formula; method; remark; result
a-SiPSrOx (Si:P:Sr = 59:24:17); r²SCAN+rVV10; a learned potential made the glass; "density 2.705 g/cm3; elastic modulus 48.054 GPa; average cation coordination 4.468; average nearest-neighbor bond length 1.849 Å; formation energy E_f -2.876 eV atom⁻¹"
amorphous Sn52Si26Zn22 oxide; r²SCAN+rVV10; a learned potential made the glass; "ε∞ 3.57; static dielectric constant 11.6"